Computed values

Li6BN3 (space group P63/m, #176) by HSE06 => calculated least direct gap 4.36 eV
KPdCl3 (space group Pnma) by r2SCAN => density 3.53 g/cm³, energy above competing phases 30 meV/atom, cohesive energy 3.08 eV/atom, states at Fermi level 0.22 per eV per atom
TlInP2S6 (space group P-31c, #163) by HSE06 => calculated least direct gap 1.76 eV
Lu2O2(SO4) (space group C2/c, #15) by G₀W₀@r2SCAN => least direct gap by G0W0 from r2SCAN 8.14 eV, excess of the least direct gap over the band gap by G0W0 from r2SCAN 0.06 eV
Ag5Pb2O6 (space group P3) by r2SCAN => net magnetic moment 0.08 μB/atom
Cu(IO3)2 (space group P21, #4) by r2SCAN+D4 => volume 14.3 Å³/atom
Ta3GeC (space group I4/mcm, #140) by PBE => net magnetic moment 0.00 μB/atom
Ba7Ir6O19 (space group C2/m, #12) by r2SCAN => spin polarisation of a current along its best direction 0.0 %, largest altermagnetic splitting 0.00 eV, mean altermagnetic splitting 0.000 eV
SnMo6Se2S6 (space group R-3) by r2SCAN => density 5.93 g/cm³, cohesive energy 4.65 eV/atom, states at Fermi level 0.624 per eV per atom
Na6Au7 (space group R-3m, #166) by r2SCAN => formation energy -0.34 eV/atom
CsSr2Br5 (space group I4/mcm) by HSE06 => calculated least direct gap 5.79 eV
NaGaV2Cl6 (space group P312, #149) by r2SCAN+U => largest atomic moment 2.51 μB, magnetisation 0.00 T, lead of parallel spins over the best other order -5 meV per magnetic atom
LuBi3O4Se2 (space group Cm, #8) by r2SCAN+rVV10 => density 9.56 g/cm³, energy above competing phases 60 meV/atom, cohesive energy 4.57 eV/atom
Sr3Ni2O5Cl2 (space group I4/mmm) by r2SCAN => bulk modulus 61 GPa
MgZr5V4F30 (space group P-1, #2) by r2SCAN+U => net magnetic moment 0.00 μB/atom
LaLuS3 (space group Cmcm, #63), gap: HSE06, wavelength: 589, thickness: 500 by HSE06, changed by as much as spin-orbit coupling changes PBE's => calculated band gap with spin-orbit coupling 1.53 eV